Computed values

Q: What does DFT-PBEsol give for the (110) surface of Y3AlN (#63) (film thickness 13.6 Å)?
A: The density of states within about 0.4 eV of the Fermi level is 0.795 states/eV per atom.

Task: estimate the DFT-HSE06 result for Sn2Ge6Se3STe4 (#6) (remark: doubtful: it includes the strain energy of another functional's geometry).
Answer: energy of mixing from SnGe3Se2Te2 and SnGe3S2Te2 in the R3m structure 0.259 meV/atom

Task: estimate the DFT-HSE06 result for a thin (110)-oriented layer of ScPt (thickness ≈ 14 Å, Pd substituted for the outermost Pt).
Answer: calculated band gap 0.00 eV

Q: What does vdW-DF3-opt2 give for Ca3SnSe4 (#221)?
A: The bulk modulus is 53 GPa.

Task: estimate the r2SCAN+rVV10 result for a sheet of Sn2Ge2S3Se5 (Pm) (1 layer).
Answer: energy of formation -0.28 eV/atom

Q: What does DFT-PBEsol give for B substituting for Si (B_Si) in Ba3SiO5 (#140) (substituted fraction x = 1/8)?
A: The net spin moment of the cell is 1 μB and the largest spin moment on one atom is 0.082 μB.

Q: What does rVV10 give for a 2D sheet of HfTiSSe3 (#6) (number of layers: 2)?
A: The density of states within about 0.2 eV of the Fermi level is 0.151 states/eV per atom.

Task: estimate the optB86b-vdW result for Sb substituting for Si (Sb_Si) in MoNi2Si2 (#127) (substituted fraction x = 1/12) (remark: doubtful: it includes the strain energy of another functional's geometry).
Answer: substitution energy 2.42 eV

Q: What does BEEF-vdW give for the (11-20) surface of HfZrCN (#156) (film thickness 6.4 Å)?
A: The density of states within about 0.2 eV of the Fermi level is 0.415 states/eV per atom.

Task: estimate the DFT-r2SCAN result for Ba substituting for Ca in CaSc2In3 (P4/mmm) (1 in 4).
Answer: substitution energy 0.39 eV

Task: estimate the DFT-r2SCAN result for La substituting for Y (La_Y) in Y2CuGeBi (#194) (substituted fraction x = 1/12).
Answer: density of states within about 0.4 eV of the Fermi level 0.227 states/eV per atom

Q: What does rev-vdW-DF2 give for HfZrTiSe6 (#149)?
A: The energy of formation is -1.28 eV/atom.

Q: What does DFT-HSE06 give for the (10-10) surface of Ba2LaAg6 (#191) (film thickness 21.6 Å)?
A: The calculated band gap is 0.00 eV.

Task: estimate the r2SCAN+D3(BJ)-ATM result for a 2D sheet of MoSSe (#59) (number of layers: 4).
Answer: calculated smallest direct gap 1.492 eV

Q: What does DFT (LDA) give for huntite-type LaFe3B4O12 (remark: not the ground state)?
A: The largest spin moment on one atom is 4.191 μB.

Task: estimate the DFT-PBEsol result for a neutral Hg-on-Cu antisite defect (Hg_Cu) in Cu2HgO4 (#141) (28-atom simulation cell) (remark: doubtful: the moment doesn't fit the electron count, so bands are partly filled on this k-mesh).
Answer: net spin moment of the cell 0.887 μB and largest spin moment on one atom 0.189 μB

Task: estimate the DFT-HSE06 result for the (100) surface of Mg8Bi (#139) (film thickness 9.7 Å).
Answer: work function 3.53 eV

Q: What does DFT-PBEsol give for a neutral Pb vacancy (site 3 of 8) in Pb8S3Se3Te2 (Pm) (32-atom cell, from the pure elements)?
A: The defect formation energy is 2.10 eV.

Q: What does DFT-r2SCAN give for the (10-10) surface of NbIr3 (#194) (film thickness 9.6 Å)?
A: The density of states within about 0.2 eV of the Fermi level is 0.804 states/eV per atom.

Q: What does MN12-L give for hexagonal WC?
A: The density of states within about 0.4 eV of the Fermi level is 0.123 states/eV per atom.

Q: What does DFT-PBEsol give for As substituting for O (As_O) in NiO (#166) (substituted fraction x = 1/14)?
A: The lattice constant a is 2.970 Å, the lattice constant c is 7.177 Å, the mean distance from the doped site to its 6 nearest neighbours is 2.237 Å and the change in volume per atom is 4.525 %.

Q: What does HISS give for Cs2LiIrBr6 (#164)?
A: The mean electron mass is 1.12 m_e.

Task: estimate the DFT-PBEsol result for Al substituting for In (Al_In) (11-fold site) in ScAuIn5 (#123) (substituted fraction x = 1/20).
Answer: density of states within about 0.4 eV of the Fermi level 0.446 states/eV per atom

Q: What does HSE12s give for the (010) surface of ZrTiNbN3 (#15) (film thickness 9.3 Å) (remark: doubtful: it includes the strain energy of another functional's geometry)?
A: The surface energy is 2.59 J/m2.